DFT results

Nb7Ta3 (C2/m) was studied in r2SCAN meta-GGA, where its unscreened free-electron (Drude) plasma energy equals 7.59 eV, its lowest bare plasma energy over all polarisations equals 7.51 eV, its lowest plasmon energy equals 13.61 eV, its −ε1/ε2 at 633 nm equals 0.15, its solar absorptance at zero transmittance equals 31 % and its visible transmittance T_vis at a film thickness of 10 nm equals 28 %. Within r2SCAN meta-GGA, AlGaRhNi (Pmmm) is found to have an absorption cross section per particle volume (C_abs/V) for a small sphere immersed in water, 400 to 700 nm of 20 μm²/μm³ and an absorption cross section per particle volume (C_abs/V) for a small sphere immersed in water, 700 to 1350 nm of 7.4 μm²/μm³.